DFT results

Formula; System; Functional; Remark; Charge transition level above the a-InGa₃Zn₂O₈ VBM for 0 → +1, at the fixed geometry of the initial charge state [eV]; Structural relaxation energy after vertical charging, q = 0 to q = +1 [eV]; ΔQ (+1/0) [amu^½ Å]
interstitial H near the a-Al₂O₃/a-InGa₃Zn₂O₈ interface; 2.4 Å into the amorphous Al2O3 from interface 2, bonded to 1 O at charge +1, bonded to 2 Al at charge -1; DFT-HSE06; "one site in one model; one charge is only metastable; this method missed its lab check; includes rebonding"; 0.46; 5.36; 6.4